Task: estimate the r2SCAN result for Ag3Hg intermetallic in Pm-3m, #221.
Answer: length of lattice vector a 4.185 Å